Calculated properties

1. TiNi7 (P-6m2), neutral titanium-on-nickel antisite defect (site 1 of 3), 24-atom supercell, Ni-rich conditions: r2SCAN formation energy -1.06 eV